First-principles data

DFT-r2SCAN run on LaCoSi2 (#63), (101) face finished: surface energy per unit area = 1.31 J/m2